Crystal & Space group & Case & Theory & Workfunction [eV] \\
\hline
hexagonal gallium iron oxide (FeGaO$_{3}$) & P6$_{3}$/mmc & (10$\bar{1}$4) facet & r²SCAN+U & 6.33 \\